{"formula": "InGaZnO₄ in the amorphous phase", "case": "Ga atom (bonded to 4 O; 3.79 Å from the defect) at an O vacancy holding one H (charge -1; as H on metal; the missing O was bonded to 1 In, 1 Ga and 1 Zn; nearest metals Ga at 1.4 Å, In at 1.7 Å, Zn at 2.2 Å, Zn at 3.3 Å and In at 3.5 Å)", "xc": "r2SCAN", "remark": "such values missed their lab check; a learned potential made the glass; metals trap two of the electrons, and in HSE06 such forms are almost never as stable as charge +1", "quadrupole coupling C_Q of ⁷¹Ga [MHz]": -9.3, "field-gradient asymmetry η": 0.64}